Computed values

r2SCAN+rVV10 gives RbKTl2Te2 (P-3m1, no. 164) a density of states effective mass for electrons of 1.9 m0, an electron effective density of states (Nc) at 300 K of 6.6e+19 per cm³, an E_CB2 − E_CB1 of 0.65 eV, an effective mass of holes of 0.55 m0, a hole density-of-states effective mass of 1.3 m0 and an effective density of states in the valence band at 300 K of 3.8e+19 per cm³. r2SCAN+rVV10 predicts that rutile-type CaBr2 (P42/mnm) has a density of states effective mass for electrons of 0.86 m0, an electron effective density of states (Nc) at 300 K of 2e+19 per cm³, an E_CB2 − E_CB1 of 0.26 eV, an effective mass of holes of 1.7 m0, a hole density-of-states effective mass of 1.7 m0 and an effective density of states in the valence band at 300 K of 5.5e+19 per cm³. r2SCAN predicts that TlNdAg2S3 (Pnma, no. 62) has a density of states effective mass for electrons of 0.86 m0, an electron effective density of states (Nc) at 300 K of 2e+19 per cm³, an E_CB2 − E_CB1 of 0.00 eV, an effective mass of holes of 1.2 m0, a hole density-of-states effective mass of 1.8 m0 and an effective density of states in the valence band at 300 K of 6.1e+19 per cm³. r2SCAN+rVV10 gives CsTcH2Br8 (P-1, no. 2) a density of states effective mass for electrons of 3.4 m0, an electron effective density of states (Nc) at 300 K of 1.6e+20 per cm³, a gap to the next-higher conduction band in the same spin channel of 1.16 eV, an effective mass of holes of 4.1 m0, a hole density-of-states effective mass of 4.7 m0 and an effective density of states in the valence band at 300 K of 2.5e+20 per cm³. r2SCAN predicts that PaPuO6 (I4/m, no. 87) has a density of states effective mass for electrons of 14 m0, an electron effective density of states (Nc) at 300 K of 1.4e+21 per cm³, a gap to the next-higher conduction band in the same spin channel of 0.01 eV, an effective mass of holes of 0.94 m0, a hole density-of-states effective mass of 1.2 m0 and an effective density of states in the valence band at 300 K of 3.2e+19 per cm³. r2SCAN+rVV10 predicts that C21H16N2O (Cc) has a density of states effective mass for electrons of 6.2 m0, an electron effective density of states (Nc) at 300 K of 3.8e+20 per cm³, an E_CB2 − E_CB1 of 0.00 eV, an effective mass of holes of 3.0 m0, a hole density-of-states effective mass of 5.5 m0 and an effective density of states in the valence band at 300 K of 3.2e+20 per cm³. r2SCAN+rVV10 gives GdI2Br (C2/m, no. 12) a density of states effective mass for electrons of 40 m0, an electron effective density of states (Nc) at 300 K of 6.4e+21 per cm³, a gap to the next-higher conduction band in the same spin channel of 0.01 eV, an effective mass of holes of 1.2 m0, a hole mass mh along the layers of 1.5 m0 and a hole density-of-states effective mass of 1.3 m0. r2SCAN predicts that LiSc2TaN4 (Fmm2, no. 42) has a density of states effective mass for electrons of 0.81 m0, an electron effective density of states (Nc) at 300 K of 1.8e+19 per cm³, an E_CB2 − E_CB1 of 1.56 eV, an effective mass of holes of 0.93 m0, a hole density-of-states effective mass of 2.0 m0 and an effective density of states in the valence band at 300 K of 7.2e+19 per cm³.